Simulation summary

The (010) face of lutetium manganese molybdenum oxide Lu2MnMo2O12 in Pbcn, orthorhombic was studied in r2SCAN, where its surface energy σ equals 0.47 J m-2.